Computed values

the reaction PF2* → PF* + F* on Mo(110) | RPBE//rev-vdW-DF2 (remark: not checked against measurements) | reaction energy (each species adsorbed separately): -1.13 eV
amorphous InGaZnO4 of low density (4.75 g/cm³), O atom (bonded to 3 In; to 4 In without the defect; 3.54 Å from the defect) at interstitial H (charge -1; as a hydroxyl; nearest metals Zn at 2.5 Å, In at 2.7 Å, In at 2.7 Å, Ga at 2.9 Å and Ga at 3.6 Å) | r²SCAN (remark: such values missed their lab check; a learned potential made the glass; it may ionize in a larger cell; metals trap two of the electrons, and in HSE06 such forms are almost never as stable as charge +1) | quadrupole coupling C_Q of ¹⁷O: 3.86 MHz | field-gradient asymmetry η: 0.29